Simulation summary

We ran DFT (LDA) on TaO3 (space group Pm-3m) and found that its density of states within about 0.4 eV of the Fermi energy is 0.700 states/eV per atom.
When CaAg2Se4 (space group I41/a) (at 1 GPa) is calculated with DFT (PBEsol), the density of states within about 0.4 eV of the Fermi energy is 0.310 states/eV per atom.
We ran DFT (PBEsol) on Ba3Au2Zn2P4 (space group P-3m1) (at 4 GPa) and found that its density of states within about 0.4 eV of the Fermi energy is 0.196 states/eV per atom.
We ran DFT (r2SCAN) on Nb6C5N (space group P-31m) (-1% biaxial strain in the (0001) plane) and found that its density of states within about 0.4 eV of the Fermi energy is 0.412 states/eV per atom, its strain energy per atom is 4.924 meV/atom and its average in-plane normal stress (+ tensile, − compressive) is -6.519 GPa.
When B1 CdO is calculated with optB88-vdW, the density of states within about 0.4 eV of the Fermi energy is 0.307 states/eV per atom and the maximum zone-centre phonon frequency ω_max of the modelled cell is 423.5 1/cm.
When GeSb (space group Pmna) (on the lattice of SnSb) is calculated with DFT (PBEsol) (remark: doubtful), the density of states within about 0.4 eV of the Fermi energy is 0.531 states/eV per atom.
When Hf2CN (space group P4/nmm) is calculated with DFT (PBEsol), the density of states within about 0.4 eV of the Fermi energy is 0.182 states/eV per atom and the energy relative to the ordered Pmm2 structure is 12.44 meV/atom.
When Ca4Ni4Si3Ge (space group R3) (on the lattice of Ca4Pt4Si3Ge) is calculated with DFT (PBEsol), the density of states within about 0.4 eV of the Fermi energy is 0.434 states/eV per atom.